First-principles data

PbSi3CGe3 [Pmm2], -1% biaxial strain in the (100) plane
functional: PET-OMAD-S (machine-learned potential)
energy relative to the unstrained cell: 1.270 meV/atom
mean in-plane stress, positive in tension: -1.047 GPa

Ag2CuSn [P21/m], +1.2% biaxial strain in the (001) plane
functional: GGA-PBE
remark: doubtful
energy relative to the unstrained cell: 0.740 meV/atom

monoclinic RbTlBi2O4 [C2], ε_[100] = -1%, uniaxial
functional: GGA-PBE
energy relative to the unstrained cell: 0.191 meV/atom
uniaxial stress, positive in tension: -0.256 GPa

PbSnSeTe [P4/mmm], +3% biaxial strain in the (001) plane
functional: DFT-LDA
energy relative to the unstrained cell: 21.75 meV/atom
mean in-plane stress, positive in tension: 3.675 GPa